Compound	Symmetry	Case	Method	Result
tetragonal Sc₄ZrN₄	I4/m, tetragonal	-	r²SCAN	lattice constant a 7.194 Å; lattice constant c 4.499 Å; crystallographic density D_x 4.666 g/cm³; average nearest-neighbor distance ⟨d_NN⟩ 2.168 Å
tetragonal SrCaHf₂N₄	P4mm, tetragonal	(001)-plane biaxial strain: +1.6%	r²SCAN	lattice constant a 4.049 Å; lattice constant c 8.041 Å; crystallographic density D_x 6.811 g/cm³; average nearest-neighbor distance ⟨d_NN⟩ 2.129 Å; minimum first-shell distance around Hf 1.979 Å; d_max from Hf to its first coordination shell 2.166 Å
triclinic K₃ZnF₆	P1̄, triclinic	(001)-plane biaxial strain: +1.5%	r²SCAN	lattice constant a 6.078 Å; lattice constant b 6.085 Å; lattice constant c 6.122 Å; crystallographic density D_x 3.005 g/cm³; average nearest-neighbor distance ⟨d_NN⟩ 2.142 Å; minimum first-shell distance around F 1.931 Å
orthorhombic BaIn₂	Imma, orthorhombic	-	r²SCAN	lattice constant a 5.277 Å; lattice constant b 8.610 Å; lattice constant c 8.613 Å; crystallographic density D_x 6.229 g/cm³; average nearest-neighbor distance ⟨d_NN⟩ 3.190 Å; minimum first-shell distance around Ba 3.551 Å